We ran GGA-PBEsol on the monoclinic GeSiAs2O(010) surface (space group Cc) (film 12.7 angstroms in thickness) and found that its E_surf is 0.40 J m-2.
When the (11-20) surface of Hf2N2S (space group P63/mmc) (5.3 Å film) is calculated with revPBE, the E_vac − E_VBM is 5.98 eV.